## monoclinic HfSn2S2Te2Se2 [#12]
rev-vdW-DF2 results
avg. NN distance at the Hf site (6 neighbors): 2.758 Å

## monoclinic Sr2HfSnO6 [#12]
r²SCAN results
avg. NN distance at the Hf site (6 neighbors): 2.062 Å

## monoclinic Sn2HfS4Se2 [#12]
r2SCAN+D3(BJ) results
avg. NN distance at the Hf site (6 neighbors): 2.634 Å

## monoclinic HfTa2Se4 [#12]
r²SCAN results
avg. NN distance at the Hf site (6 neighbors): 2.689 Å

## monoclinic Cd4HfSiO8 [#10]
r²SCAN results
avg. NN distance at the Hf site (6 neighbors): 2.075 Å

## monoclinic HfGa2F8 [#12]
HSE06 results
avg. NN distance at the Hf site (6 neighbors): 1.995 Å

## monoclinic Hf3PtS6Se2 [#12]
r2SCAN+rVV10 results
avg. NN distance at the Hf site (6 neighbors): 2.576 Å

## monoclinic CrHf2NbN4 [#12]
GGA-PBEsol results
avg. NN distance at the Hf site (6 neighbors): 2.210 Å

## monoclinic HfSnPt2S8 [#10]
r2SCAN+rVV10 results
avg. NN distance at the Hf site (6 neighbors): 2.543 Å

## monoclinic Sn2HfSe5S [#8]
r2SCAN+D3(BJ) results
avg. NN distance at the Hf site (6 neighbors): 2.643 Å

## monoclinic HfPt2Se6 [#12]
r2SCAN+D3(BJ) results
avg. NN distance at the Hf site (6 neighbors): 2.659 Å

## monoclinic TaHf2S3Se3 [#8]
r2SCAN+rVV10 results
avg. NN distance at the Hf site (6 neighbors): 2.594 Å

## monoclinic In2MnHf2S6 [#12]
GGA-PBEsol results
avg. NN distance at the Hf site (6 neighbors): 2.528 Å

## monoclinic Mg2Hf2SnO8 [#12]
HSE06 results
avg. NN distance at the Hf site (6 neighbors): 2.083 Å